Simulation summary

| formula | space group | case | theory | remark | calculated E_gap [eV] | measured |
|---|---|---|---|---|---|---|
| monoclinic silver tin telluride Ag2SnTe3 | Cc | - | r²SCAN | - | 0.08 | Ag2SnTe3 (phase not stated): band gap 0.08 eV (electrical) |
| tetragonal nickel zinc antimonide NiZnSb | P4/nmm | ISPIN = 1 | r²SCAN | - | 0.00 | - |
| ilmenite-type MgNaCl3 | - | - | r²SCAN0 | - | 8.03 | - |
| orthorhombic POBr3 | Pnma | - | HSE | - | 4.42 | - |
| hexagonal Hg3AsSe4Cl | P6_3mc | - | HSE | - | 1.85 | - |
| cubic sodium neodymium telluride NaNdTe2 | Fd-3m | - | GGA-PBE | 4f levels left out | 1.06 | - |
| triclinic BeK2Si5S12 | P1 | - | r²SCAN+rVV10 | - | 3.30 | - |
| LaCuPb | P63/mmc | - | r²SCAN | - | 0.00 | - |
| monoclinic yttrium phosphide YP5 | P2_1/m | - | HSE | - | 0.70 | - |
| orthorhombic sodium niobium oxide NaNb4O10 | Cmmm | - | r²SCAN | - | 0.00 | - |
| monoclinic K5As2O4N9 | Cm | - | HSE | - | 4.88 | - |
| trigonal Tm6O7Se2 | P-3m1 | - | HSE | 4f levels left out | 3.17 | - |
| trigonal gallium aluminum oxide Ga2Al4O9 | P-3c1 | - | DD-r²SCANH with spin-orbit coupling | - | 8.38 | - |
| orthorhombic strontium magnesium fluoride SrMgF4 | Cmcm | - | PBE0 | - | 9.30 | - |
| tetragonal potassium magnesium nickel fluoride KMgNiF6 | P4_2/mmc | - | r²SCAN+U | - | 1.56 | - |
| trigonal V3BrCl5 | P31m | - | HSE | - | 4.10 | - |
| tetragonal Lu2ZrO8Se | I-42m | - | HSE | - | 4.44 | - |
| LuPuO4 | P4/mmm | - | r²SCAN | - | 0.35 | - |
| NaSrUTe3 | C2/m | - | GGA-PBE | - | 0.00 | - |
| MnFeO4 | Cmcm | - | r²SCAN+U | - | 0.32 | - |
| orthorhombic LiCs2PO4 | Cmc2_1 | - | HSE | - | 6.29 | - |
| KBaCrF6 | P63mc | - | r²SCAN+U | - | 4.31 | - |
| monoclinic cobalt oxide CoO | C2 | - | r²SCAN+U | - | 0.00 | - |
| Lu3ScO6 | R-3 | - | TASK | - | 6.14 | - |